crystal, symmetry, case, method, theoretical E_gap [eV], expt.
KH2NiPO5, Pmn21, "(100) surface, 8.3 Å film", DFT (PBEsol), 0.87, -
(010) CoTi surface, "Pnma, no. 62", 10.2 Å film, HSE06 hybrid DFT, 0.00, "bulk CoTi (Pm-3m): band gap = 0 eV (a metal, no gap)"
(010) Pd2B surface, "Pnnm, no. 58", 5.1 Å film, HSE06 hybrid DFT, 0.00, -
(110) Ag3BaSb2 surface, "C2/m, no. 12", 4.4 Å film, DFT (PBEsol), 0.00, -
Ag3CuIn, Pnma, "(100) surface, 13.9 Å film", HSE12, 0.00, -
BaGe3TeSe3, "Cm, no. 8", -, GW (G0W0@r2SCAN), 0.78, -
(100) CaSrSi4 surface, "I-4m2, no. 119", 8.6 Å film, DFT (PBEsol), 0.00, -
Y2ZrZn3, P-3m1, "(10-10) surface, 16.8 Å film", DFT-LDA, 0.00, -
Sn8Rh4LaCa3, "Cm, no. 8", -, HSE06 hybrid DFT, 0.00, -
(10-10) GaZr3Hf3Sb2 surface, "P-62m, no. 189", 19.5 Å film, DFT (PBEsol), 0.00, -
ReO3-type scandium fluoride, -, -, HSE06 hybrid DFT, 8.77, -
HgPb2O2Cl2, "C2/m, no. 12", -, HSE06 hybrid DFT, 3.38, -
Heusler InPd2Gd, -, -, HSE06 hybrid DFT, 0.00, -
Ni3GeTe2, "P63/mmc, no. 194", "atomically thin sheet, 2 layers", rMS-RPBEl, 0.00, -
(110) Al2CuNi surface, "P4/mmm, no. 123", 4.1 Å film, LDA (VWN), 0.00, -
SmCsS2, "R-3m, no. 166", -, HSE06 hybrid DFT, 0.00, -
IrYGe, "Pnma, no. 62", -, HSE06 hybrid DFT, 0.00, -
Ti3VTe8, R-3m, -, rVV10, 0.00, -
(110) chalcopyrite CdSiSb2 surface, -, 6.7 Å film, HSE06 hybrid DFT, 0.52, -
ilmenite-type zinc metatitanate, "R-3, no. 148", -, PBEsol+DMFT, 3.99, band gap = 3.1 eV
Cu4MgP2, "P42/mnm, no. 136", -, HSE06 hybrid DFT, 0.00, -
PtZn3, -, "(100) film, about 8 Å thick, with Pd for the outermost Pt", HSE06 hybrid DFT, 0.00, -
(001) Fe4HfGe6 surface, "I-42m, no. 121", 8.6 Å film, OFR2, 0.00, -
Pt3PdS8, R-3m, "sheet, 2 layers", PBEsol+DMFT, 0.72, -